YGa4 (space group Imma, orthorhombic) / GGA-PBEsol (remark: without LO-TO splitting) / top optical phonon 211 cm⁻¹
Cd4AsSe2I (space group I-42m, tetragonal) / HSE06 hybrid DFT / calculated widest gap near the Fermi level 1.245 eV / calculated gap between filled and empty levels 1.245 eV
In3Au2Sb5 (space group C2/m) / r2SCAN meta-GGA / calculated band gap 0.00 eV
ordered In0.8Al0.2P0.6Sb0.4 (space group Imm2, orthorhombic) / r2SCAN meta-GGA / volume 28.0 Å³ per atom
CoPd4Ni3 (space group P3m1), (11-20) surface, 6.6 Å film / HISS / calculated band gap 0.00 eV
In2Al2P3As (space group P3m1), (11-20) surface, 4.0 Å film / r2SCAN meta-GGA / surface energy 0.61 J/m²
Pd4Te (001) surface (space group P-42_1c, tetragonal), slab thickness = 5.7 Å / PET-OMat-S (machine-learned potential) / surface energy 0.99 J/m²
Na2Fe2OSe2 (space group I4/mmm) / GGA-PBEsol / volume 16.8 Å³ per atom
AgHg2BS4 (space group Pmn2_1, orthorhombic), mercury-site thallium (Tl_Hg), substitution level 1/8 / SCAN+rVV10 (remark: doubtful: it includes the strain energy of another functional's geometry) / substitution energy 0.48 eV
tetragonal perovskite monostrontium ruthenate (space group I4/mcm, tetragonal) / PBEsol+DMFT / largest lasting moment of a d shell in the paramagnet 1.189 μB / largest instantaneous moment of a d shell 1.841 μB
ordered In0.625Ga0.375P0.75Sb0.25 (space group Fmm2, orthorhombic), neutral interstitial copper (Cu_i), 32-atom host supercell / HSE06 hybrid DFT / calculated widest gap near the Fermi level 0.897 eV / calculated gap between filled and empty levels 0.000 eV
Ni3AgAl4 (space group P4/mmm), neutral Ni-on-Ag antisite, 32-atom cell, from the pure elements / HSE06 hybrid DFT (remark: doubtful: it includes the strain energy of another functional's geometry) / defect formation energy -0.65 eV
Fr2PdH6 (110) surface (space group Fm-3m, cubic), slab thickness = 9.6 Å / r2SCAN+rVV10+SOC (remark: doubtful: it includes the strain energy of another functional's geometry) / surface energy 0.23 J/m²
C2A (space group Fmmm, orthorhombic), aluminum-site indium (In_Al) (4-fold site), substitution level 1/8 / HSE06 hybrid DFT (remark: doubtful: it includes the strain energy of another functional's geometry) / substitution energy 4.70 eV
ordered Ba0.5Sr1.5Zn (110) surface (space group P4mm, tetragonal), slab thickness = 5.5 Å / vdW-DF / work function 1.01 eV
Pb3Zn2S5 (space group Cm, monoclinic), neutral sulfur-site vacancy (V_S) (site 1 of 5), 30-atom host supercell / HSE06 hybrid DFT / calculated widest gap near the Fermi level 1.152 eV / calculated gap between filled and empty levels 0.000 eV
Ti2NbCo6Pt3 (space group Pm, monoclinic), platinum-site copper (Cu_Pt) (next to 8 Co, 2 Nb and 2 Ti), substitution level 1/6 / r2SCAN+rVV10 (remark: doubtful: it includes the strain energy of another functional's geometry) / substitution energy -0.07 eV
Sc2Ni12P7 (space group P-6) / r2SCAN-L / density of states within about 0.4 eV of the Fermi level 0.538 states/eV per atom
In2Au2Sn (0001) surface (space group P-3m1, trigonal), slab thickness = 12.8 Å / HSE06 hybrid DFT (remark: doubtful) / density of states within about 0.2 eV of the Fermi level 0.350 states/eV per atom
Nb3Ir (space group Pm-3n, cubic), niobium-site lutetium (Lu_Nb), 4.17% Lu-doped / r2SCAN-L / density of states within about 0.4 eV of the Fermi level 0.720 states/eV per atom
h-tungstic oxide (space group P6/mmm, hexagonal), tungsten-site copper (Cu_W), 16.7% Cu-doped / PBEsol+DMFT / largest lasting moment of a d shell in the paramagnet 0.022 μB / largest instantaneous moment of a d shell 0.859 μB
RhSn4 (101) surface (space group P4/nbm, tetragonal), slab thickness = 8.5 Å / HSE12 / work function 4.50 eV
B2 PdAl (space group Pm-3m, cubic), palladium-site zirconium (Zr_Pd), substitution level 1/16 / LDA+SOC (remark: doubtful) / substitution energy 2.15 eV
Hf6TiC5N2 (space group Cm, monoclinic), neutral nitrogen-site vacancy (V_N) (next to 3 Hf and 3 Ti), 42-atom supercell, referenced to the pure elements / r2SCAN meta-GGA (remark: doubtful) / defect formation energy 2.85 eV